First-principles data

PdSbTi in F-43m; DFT (r2SCAN) (remark: the magnetic order is undecided); net magnetization: 0.00 μB per atom
C4N4Se in C2/c; r²SCAN+D4; net magnetization: 0.00 μB per atom
LiSTeY in R3m; hybrid DFT (HSE06); net magnetization: 0.00 μB per atom
AlFeO8P2 in C2; r²SCAN+U; net magnetization: 0.00 μB per atom
LuBiCl6 in P21/m; r²SCAN+D4; net magnetization: 0.00 μB per atom
Be2NiS3 in P42/mmc; DFT (r2SCAN); net magnetization: 0.00 μB per atom
Fe4PPd in P-3m1; DFT (r2SCAN); net magnetization: 1.85 μB per atom
Mg3Y5 in P4/mmm; DFT (PBE); net magnetization: 0.00 μB per atom
Sc2V3Si4 in P21/c; DFT (PBE); net magnetization: 0.00 μB per atom
CdI2-type CoO2; r²SCAN+U+rVV10; net magnetization: 0.00 μB per atom
RaS3Zr in Pm-3m; r²SCAN+rVV10; net magnetization: 0.00 μB per atom
CrNaO8S2 in C2/m; r²SCAN+U; net magnetization: 0.00 μB per atom
I4Pt in Fdd2; r²SCAN+rVV10 (remark: the magnetic order is undecided); net magnetization: 0.07 μB per atom
CaNaSb in P-62m; DFT (r2SCAN); net magnetization: 0.00 μB per atom
Hf3Sn in Pm-3m; DFT (r2SCAN); net magnetization: 0.00 μB per atom
FeLiO4Ti in Imma; r²SCAN+rVV10; net magnetization: 0.00 μB per atom [experimental value: FeLiO4Ti (spinel, Fd-3m): saturation moment per atom 0.011 μB (not the sample quenched from 1000 C)]
CrOsP in Pnma; DFT (r2SCAN); net magnetization: 0.00 μB per atom
OsTi3 in Pm-3n; DFT (PBE); net magnetization: 0.00 μB per atom
AlCs2EuO4 in I-4; DFT (r2SCAN) (remark: the magnetic order is undecided); net magnetization: 0.75 μB per atom
SmBi2O4I in P4/mmm; DFT (PBE) (remark: 4f moments left out); net magnetization: 0.00 μB per atom
Ba2Fe3NaO7 in R3; DFT (r2SCAN); net magnetization: 0.00 μB per atom
ClHg3NaO3 in R-3; r²SCAN+rVV10; net magnetization: 0.00 μB per atom
Ga4O7Rb2 in P-31m; DFT (r2SCAN); net magnetization: 0.00 μB per atom
κ-BHf9Re4; DFT (r2SCAN); net magnetization: 0.00 μB per atom